According to r²SCAN, TiRh$_{3}$Ga$_{2}$ [Cmmm, #65] has a R at λ = 450 nm of 53 %, a R at λ = 550 nm of 50 %, a R at λ = 633 nm of 48 % and a R at λ = 650 nm of 48 %. At the r²SCAN level, Co$_{5}$Al$_{3}$ [Cmmm, #65] shows a R at λ = 450 nm of 46 %, a R at λ = 550 nm of 48 %, a R at λ = 633 nm of 59 % and a R at λ = 650 nm of 62 %.